Computed values

[vdW-DF2] Hf2TaSe6, neutral Se vacancy in a sheet, 36-atom cell (remark: doubtful: the average over energy may be far from the value at the Fermi level itself, and can even change the other way): density of states within about 0.4 eV of the Fermi level = 0.468 states/eV per atom